First-principles data

Na2Si4O9 (P21/c) by hybrid DFT (HSE06) -> theoretical band gap 6.69 eV
Lu5Pd4Pt5ZnSn4 (I-4), interstitial He by DFT (r2SCAN) (remark: in a cell of 19 atoms) -> E_bind (single He interstitial) -0.88 eV, change in cell volume induced by one extra helium atom 3.0 Å3
Hf4ON (P21/c) by hybrid DFT (HSE06) -> theoretical band gap 0.00 eV
trigonal Ni3Pt8Zn (No. 164) by DFT (r2SCAN) -> volume 14.2 Å3/atom
hexagonal Mg3ZnO4 (No. 194) by hybrid DFT (HSE06) -> formation enthalpy -2.43 eV per atom
Ge9N10 (P63/m) by DFT (r2SCAN) -> net spin moment 0.00 μ_B/atom
monoclinic WAl3 (No. 12), (010) surface by DFT (r2SCAN) -> vacuum work function 3.66 eV
monoclinic BaNd2Ir2H12Te (No. 12), point defect Ca_Nd by the study of a defect (r2SCAN, against HSE06's band edges) -> E_f(defect) at E_F = (E_V + E_C)/2 for the most favorable chemical potentials 0.84 eV
triclinic In8CAs7HS31 (No. 1), (111) surface by r2SCAN+rVV10 -> surface energy per unit area 0.38 J m-2
rhombohedral Th3PaC4 (No. 166) by r2SCAN+rVV10 -> shear modulus 76 GPa, modulus of elasticity in tension 194 GPa
orthorhombic Sr3RhZn2 (No. 62) by r2SCAN+rVV10 -> shear modulus 15 GPa, modulus of elasticity in tension 39 GPa
molybdite (MoO3) by r2SCAN+rVV10 -> stabilization energy due to electron self-trapping 0.24 eV, electron polaron level below the CBM 0.73 eV
CaLuTiO4F (Pnma), ion: O, by: vacancy, directions: 1 by a learned potential (on structures that it relaxed and DFT didn't) -> O vacancy migration barrier along the lowest-energy path (machine-learning potential) 0.55 eV
tetragonal RhVO4 (No. 109), (100) surface by DFT (r2SCAN) -> ionization energy 6.33 eV
triclinic Mg11Hg4GeTe16 (No. 1) by HSEsol -> theoretical band gap 1.66 eV
monoclinic LaMoN3 (No. 15) by hybrid DFT (HSE06) -> theoretical band gap 3.08 eV
rhombohedral W2TeSe3 (No. 160) by r2SCAN+rVV10 -> density 9.19 g/cc, energy relative to the most stable decomposition products 21 meV/atom, cohesive energy E_c 5.04 eV per atom
Ba8AcZn3Ta6O27 (P-31m) by DFT (r2SCAN) -> theoretical band gap 0.00 eV
orthorhombic Cs2LiCuTe2 (No. 72) by r2SCAN+rVV10 -> volume 32.5 Å3/atom
orthorhombic V2WC3 (No. 71) by DFT (r2SCAN) -> formation enthalpy -0.30 eV per atom
orthorhombic CuZn2Ta2N5 (No. 36), (100) surface by DFT (r2SCAN) -> surface energy per unit area 1.10 J m-2
orthorhombic Ti3IrO (No. 62), (100) surface by DFT (r2SCAN) -> surface energy per unit area 2.01 J m-2
hexagonal Ba2Si (No. 189) by DFT (r2SCAN) -> volume 38.2 Å3/atom
monoclinic LiBaMgSiN3 (No. 12) by DD-r2SCANH with spin-orbit coupling -> theoretical band gap 4.18 eV